First-principles data

Compound & Functional & Total energy with respect to the C2 structure [meV per atom] \\
\hline
beta-quartz silica & PBE & -28.28 \\